Calculated properties

Within DFT-HSE06, lithium metagermanate in P2$_{1}$2$_{1}$2$_{1}$ is found to have a highest Gamma-point phonon wavenumber of the calculated cell of 874.0 1/cm.
Within DFT-r2SCAN, Zn$_{2}$Hg$_{2}$SeS$_{3}$ in P1 (in the Zn$_{2}$Cd$_{2}$SeS$_{3}$ lattice) is found to have a lowest optical-branch frequency at the BZ center (negative for an imaginary mode) of 25.99 1/cm.
lithium persulfide in P$\bar{1}$ (in the LiSe lattice) was studied in DFT-PBEsol, where its calculated direct gap E$_{g}$,dir equals 1.879 eV.
Within r2SCAN+rVV10, ordered Ge$_{0.75}$Si$_{0.25}$O$_{2}$ in Pmmm is found to have a calculated energy gap of 3.25 eV.
AuAsSe in Cm was studied in DFT (LDA), where its V/N equals 19.9 Å³ per atom.
Within PET-OMat-S (machine-learned potential), oP10-chromium tetraboride is found to have a formation energy per atom of -0.29 eV per atom.
CaCuC2 in Amm2 was studied in HSE03, where its V/N equals 13.3 Å³ per atom.
Pd$_{9}$AlSn$_{2}$ in P$\bar{3}$m1 was studied in DFT (LDA) (remark: doubtful: it includes the strain energy of another functional's geometry), where its Pd$_{3}$Sn–Pd$_{3}$Al mixing energy (Pm$\bar{3}$m endmembers as reference) equals 10.28 meV atom⁻¹.
Within SCAN, Li2CaSi in F-43m is found to have a harmonic average of the effective mass of holes over crystal directions of 0.607 m0.
Cd$_{5}$ZnSSe$_{5}$ in R3 (-1% isotropic strain within the (0001) plane) was studied in r2SCAN+rVV10, where its energy difference ΔE with respect to the unstrained lattice equals 1.533 meV atom⁻¹ and its mean in-plane normal stress in the tension-positive convention equals -0.924 GPa.
AuSBr in P$\bar{1}$ was studied in rVV10, where its calculated energy gap equals 0.23 eV.
La6MoO12 in R-3 was studied in SCAN, where its calculated direct gap E$_{g}$,dir equals 2.968 eV.
Pb$_{7}$S$_{3}$Se$_{4}$ in R3m was studied in DFT (LDA), where its formation energy per atom equals -0.56 eV per atom.
Within PET-OMat-S (machine-learned potential), NbPdPt in I4mm is found to have a formation energy per atom of -0.55 eV per atom.
TiPdZn$_{2}$ in Imm2 was studied in AM05, where its DOS near E$_{F}$ (about ±0.4 eV) equals 0.492 states/eV per atom.
Within DFT-HSE06, In3Al2P3As2 in R3m (at 6 GPa) is found to have an a of 4.008 Å, a lattice constant c of 49.30 Å, a crystallographic density D$_{x}$ of 4.657 g/cm^3, a mean distance to the closest neighbouring atom of 2.427 Å, a minimum distance from In to its nearest neighbors of 2.474 Å and a maximum distance from In to its first-shell neighbors of 2.558 Å.
GaP in Fm-3m (on the lattice of InP) was studied in DFT-PBEsol, where its DOS near E$_{F}$ (about ±0.2 eV) equals 0.670 states/eV per atom and its average electron speed at the Fermi level equals 7.469 10⁵ m/s.
Within DFT-PBEsol, LuSc$_{3}$S$_{4}$F$_{4}$ in I4mm (under biaxial strain of +2.25% in the (110) plane, other dimensions fixed) (remark: without LO-TO splitting) is found to have a maximum zone-center phonon frequency (no LO-TO splitting) of 404 1/cm.
CsAg2RhF6 in R-3 (-0.8% uniaxial strain along [11-20]) was studied in PET-OMat-S (machine-learned potential), where its energy difference ΔE with respect to the unstrained lattice equals 0.102 meV atom⁻¹ and its uniaxial stress (tension positive) equals -0.221 GPa.
Within DFT-PBEsol, Ga$_{2}$AlSbAs$_{2}$ in Cm (remark: without LO-TO splitting) is found to have a maximum zone-center phonon frequency (no LO-TO splitting) of 349 1/cm.
Within DFT-PBEsol, ordered MgTe$_{0.75}$S$_{0.25}$ in Cm is found to have a V/N of 30.3 Å³ per atom.
CaLa2GeN in P4/mmm (on the lattice of CaLa2SnN) was studied in DFT-HSE06 (remark: without LO-TO splitting), where its maximum zone-center phonon frequency (no LO-TO splitting) equals 303 1/cm.
KRbLaYTe3S in Pm was studied in DFT-HSE06, where its V/N equals 36.2 Å³ per atom.
Within DFT (LDA), ordered GaTe$_{0.5}$Se$_{0.5}$ in R3m is found to have a formation energy per atom of -0.40 eV per atom.